{"compound": "monoclinic HfO2", "space_group": "C2/m, no. 12", "system": "(100) plane strained biaxially by +1.6%, remaining dimensions unchanged", "method": "PBE", "remark": "doubtful", "directional harmonic mean hole mass ⟨1/mh*⟩⁻¹ [m_0]": 5.079}
{"compound": "rhombohedral ordered Sn0.125Si0.875C", "space_group": "R3m, no. 160", "system": "ε_[11-20] = -1%, uniaxial", "method": "PBE", "remark": "doubtful: the gap is so narrow that the bands may be inverted", "directional harmonic mean hole mass ⟨1/mh*⟩⁻¹ [m_0]": 0.620}